Simulation summary

GGA-PBEsol predicts that rock-salt PbS(110) (8.3 Å thin film) has an E_surf of 0.3 J/m^2.
PET-MAD-S 1.6 (machine-learned potential) gives theta-TaN(11-20) (4.4 Å thin film) an E_surf of 3.4 J/m^2.
PET-OMAD-S (machine-learned potential) gives β-GaAlO3(001) (11.0 Å thin film) an E_surf of 2.1 J/m^2.
PBE+D4 gives orthorhombic KNaTe(001) (No. 62) (9.4 Å thin film) (remark: doubtful: it includes the strain energy of another functional's geometry) an E_surf of 0.3 J/m^2.
PBEsol+D3 predicts that cubic KI(110) (No. 221) (9.2 Å thin film) (remark: doubtful: it includes the strain energy of another functional's geometry) has an E_surf of 0.3 J/m^2. Experimentally, KI (Fm-3m) has a surface energy of 0.139 J/m² ((001) face, extrapolated to 0 K, cleavage or contact angle).
SevenNet-0 (machine-learned potential) predicts that monoclinic Cu2InAlO4(010) (No. 12) (7.6 Å thin film) has an E_surf of 0.7 J/m^2.
GGA-PBE gives orthorhombic CdZn2O3(010) (No. 44) (15.3 Å thin film) an E_surf of 0.8 J/m^2.
GGA-PBE predicts that rhombohedral Cd2Mn3Te5(11-20) (No. 160) (9.0 Å thin film) (remark: not the ground state; doubtful: it includes the strain energy of another functional's geometry) has an E_surf of 0.3 J/m^2.